Calculated properties

- AuSc4TeSe2 (space group P2/m): r²SCAN reflectivity at 450 nm 25 %, reflectivity at 550 nm 42 %, reflectivity at 633 nm 45 %, reflectivity at 650 nm 45 %
- Mg-Ni-Sn compound MgNi2Sn (space group P63/mmc): r²SCAN reflectivity at 450 nm 41 %, reflectivity at 550 nm 36 %, reflectivity at 633 nm 35 %, reflectivity at 650 nm 35 %
- Sc-Zn-Al compound Sc4Zn2Al5 (space group P2/m): r²SCAN reflectivity at 450 nm 52 %, reflectivity at 550 nm 50 %, reflectivity at 633 nm 52 %, reflectivity at 650 nm 52 %
- scandium platinum silicide ScPtSi2 (space group Pnma): r²SCAN reflectivity at 450 nm 42 %, reflectivity at 550 nm 48 %, reflectivity at 633 nm 47 %, reflectivity at 650 nm 46 %
- lanthanum platinum germanide LaPtGe (space group P-6m2): r²SCAN reflectivity at 450 nm 34 %, reflectivity at 550 nm 41 %, reflectivity at 633 nm 54 %, reflectivity at 650 nm 55 %
- Sc2AgSn4 (space group I4/mmm): r²SCAN reflectivity at 450 nm 58 %, reflectivity at 550 nm 62 %, reflectivity at 633 nm 61 %, reflectivity at 650 nm 61 %
- TiMnNi2Ir2Al2 (space group P-4m2): r²SCAN reflectivity at 450 nm 50 %, reflectivity at 550 nm 54 %, reflectivity at 633 nm 55 %, reflectivity at 650 nm 55 %
- Y6GeS5 (space group C2/m): r²SCAN reflectivity at 450 nm 23 %, reflectivity at 550 nm 20 %, reflectivity at 633 nm 18 %, reflectivity at 650 nm 29 %
- Ca2Fe5B4 (space group Fmmm): r²SCAN reflectivity at 450 nm 41 %, reflectivity at 550 nm 44 %, reflectivity at 633 nm 44 %, reflectivity at 650 nm 44 %
- Pd-Cu-Bi compound Pd9Cu2Bi (space group P4/mmm): r²SCAN reflectivity at 450 nm 60 %, reflectivity at 550 nm 64 %, reflectivity at 633 nm 66 %, reflectivity at 650 nm 67 %
- NiCu2Au (space group I4/mmm): r²SCAN reflectivity at 450 nm 58 %, reflectivity at 550 nm 64 %, reflectivity at 633 nm 65 %, reflectivity at 650 nm 65 %
- Hf-Pd-Zn compound HfPd5Zn4 (space group P4/mmm): r²SCAN reflectivity at 450 nm 47 %, reflectivity at 550 nm 54 %, reflectivity at 633 nm 65 %, reflectivity at 650 nm 67 %
- barium aluminum silicide Ba2Al7Si (space group P-4m2): r²SCAN reflectivity at 450 nm 63 %, reflectivity at 550 nm 61 %, reflectivity at 633 nm 59 %, reflectivity at 650 nm 58 %
- Sr2Zn3Ga4Sn (space group P-4m2): r²SCAN reflectivity at 450 nm 60 %, reflectivity at 550 nm 58 %, reflectivity at 633 nm 54 %, reflectivity at 650 nm 54 %
- Sr-Mg-Pd-Zn compound Sr2MgPd4Zn3 (space group P-4m2): r²SCAN reflectivity at 450 nm 50 %, reflectivity at 550 nm 66 %, reflectivity at 633 nm 71 %, reflectivity at 650 nm 70 %
- Sc4Ir2In5 (space group P2/m): r²SCAN reflectivity at 450 nm 48 %, reflectivity at 550 nm 54 %, reflectivity at 633 nm 57 %, reflectivity at 650 nm 58 %
- Zr-Ni-In compound Zr2Ni2In (space group P42/mnm): r²SCAN reflectivity at 450 nm 51 %, reflectivity at 550 nm 55 %, reflectivity at 633 nm 54 %, reflectivity at 650 nm 53 %
- MgZr9In2 (space group P4/mmm): r²SCAN reflectivity at 450 nm 52 %, reflectivity at 550 nm 54 %, reflectivity at 633 nm 58 %, reflectivity at 650 nm 59 %
- Pd-Pt-Cu-In compound PdPtCuIn (space group Pmmm): r²SCAN reflectivity at 450 nm 54 %, reflectivity at 550 nm 59 %, reflectivity at 633 nm 61 %, reflectivity at 650 nm 62 %
- Ta2PtSe4S2 (space group C2/m): r2SCAN+rVV10 reflectivity at 450 nm 35 %, reflectivity at 550 nm 34 %, reflectivity at 633 nm 33 %, reflectivity at 650 nm 32 %
- Nb-W-Be compound NbW3Be8 (space group P3m1): r²SCAN reflectivity at 450 nm 53 %, reflectivity at 550 nm 56 %, reflectivity at 633 nm 58 %, reflectivity at 650 nm 58 %
- Cu-Zn-Al compound CuZn6Al2 (space group C2/m): r²SCAN reflectivity at 450 nm 78 %, reflectivity at 550 nm 77 %, reflectivity at 633 nm 74 %, reflectivity at 650 nm 74 %
- La-Pd-Zn compound LaPd2Zn (space group R-3m): r²SCAN reflectivity at 450 nm 46 %, reflectivity at 550 nm 43 %, reflectivity at 633 nm 54 %, reflectivity at 650 nm 57 %
- Zn-Al compound Zn7Al6 (space group R-3m): r²SCAN reflectivity at 450 nm 90 %, reflectivity at 550 nm 91 %, reflectivity at 633 nm 91 %, reflectivity at 650 nm 91 %
- Ir-Pt-Cu-Ga compound IrPtCuGa (space group F-43m): r²SCAN reflectivity at 450 nm 51 %, reflectivity at 550 nm 51 %, reflectivity at 633 nm 55 %, reflectivity at 650 nm 56 %
- calcium gold antimonide Ca2AuSb (space group Amm2): r2SCAN+rVV10 reflectivity at 450 nm 41 %, reflectivity at 550 nm 45 %, reflectivity at 633 nm 40 %, reflectivity at 650 nm 41 %
- TaNbSi2As2 (space group P4mm): r²SCAN reflectivity at 450 nm 53 %, reflectivity at 550 nm 48 %, reflectivity at 633 nm 48 %, reflectivity at 650 nm 47 %
- Cu-Zn-Al compound CuZn2Al (space group Pmmn): r²SCAN reflectivity at 450 nm 77 %, reflectivity at 550 nm 72 %, reflectivity at 633 nm 71 %, reflectivity at 650 nm 70 %
- Zn-Ga compound Zn5Ga4 (space group I4/mmm): r²SCAN reflectivity at 450 nm 87 %, reflectivity at 550 nm 85 %, reflectivity at 633 nm 86 %, reflectivity at 650 nm 85 %
- Ta-Nb-Ru compound Ta4NbRu (space group P4/mmm): r²SCAN reflectivity at 450 nm 53 %, reflectivity at 550 nm 58 %, reflectivity at 633 nm 62 %, reflectivity at 650 nm 62 %
- Hf-Pd-Pt compound HfPd2Pt5 (space group Fmmm): r²SCAN reflectivity at 450 nm 65 %, reflectivity at 550 nm 67 %, reflectivity at 633 nm 67 %, reflectivity at 650 nm 68 %
- Pt3Au2Ga8 (space group Cmmm): r²SCAN reflectivity at 450 nm 59 %, reflectivity at 550 nm 63 %, reflectivity at 633 nm 64 %, reflectivity at 650 nm 64 %